First-principles data

According to PBEsol on HSE06 geometries, the Zr-Cl pair (ZrAl–ClO) in α-aluminum oxide (space group #167) (charge 0, spin 1, about C1 symmetry, nucleus: O with 3 Al at 1.82 to 1.95 Å and 1 Zr at 2.31 Å, 2.31 Å from the atom with the most spin) (remark: the ground state is unsure) has an isotropic ¹⁷O HFCC of -10.3 MHz, a uniaxial hyperfine constant b of the oxygen-17 nucleus (A∥ = a + 2b) of -1.51 MHz and a net spin within the atom's Voronoi cell of 0.041 electrons. According to DFT-HSE06, the Li-In pair (Li_{i}–In_{Hf}) in baddeleyite-type hafnia (charge +1, spin 1/2, about C1 symmetry, nucleus: O with 2 Hf at 2.06 to 2.13 Å, 1 Li at 2.13 Å and 1 In at 2.15 Å, 4.95 Å from the atom with the most spin) has an isotropic ¹⁷O HFCC of -4.46 MHz, a uniaxial hyperfine constant b of the oxygen-17 nucleus (A∥ = a + 2b) of -4.21 MHz, a net spin within the atom's Voronoi cell of 0.023 electrons, a site-projected net spin of s character (PAW sphere) of 0.001 electrons and a net p-electron spin within the atom's projector augmented-wave sphere of 0.021 electrons.